Computed values

Task: estimate the r2SCAN+rVV10 result for a freestanding (100)-oriented monoclinic ZrO$_{2}$ (P21/c) thin film with a thickness of 6 cation layers (each surface carrying 2 added HCl per 28 Å²) (remark: not checked against measurements).
Answer: cation-plane spacing d(1–2), numbered from the outermost plane, mean of top and bottom 2.250 Å, cation-plane spacing d(2–3), numbered from the outermost plane, mean of top and bottom 2.800 Å and cation-plane spacing d(3–4), numbered from the outermost plane, mean of top and bottom 2.263 Å

Q: What does r2SCAN+rVV10 give for a freestanding Hf$_{0.5}$Zr$_{0.5}$O$_{2}$ membrane with (210) faces and 8 cation layers, derived from the antipolar orthorhombic Pbca polymorph (indexed with a = 10.0 Å, b = 5.2 Å, c = 5.1 Å, alternating Hf/Zr layers, no adsorbates) (remark: not checked against measurements)?
A: The d_1,2 (cation layers numbered from the higher-E$_{vac}$ surface) is 1.282 Å, the d_2,3 (cation layers numbered from the higher-E$_{vac}$ surface) is 2.236 Å, the d_3,4 (cation layers numbered from the higher-E$_{vac}$ surface) is 1.475 Å, the d_4,5 (cation layers numbered from the higher-E$_{vac}$ surface) is 2.124 Å, the d_5,6 (cation layers numbered from the higher-E$_{vac}$ surface) is 1.474 Å and the d_6,7 (cation layers numbered from the higher-E$_{vac}$ surface) is 2.234 Å.